First-principles data

Co2PtMn3Sb3 [P3m1] by PET-OMat-S (machine-learned potential) => single-crystal elastic constant C44 44.88 GPa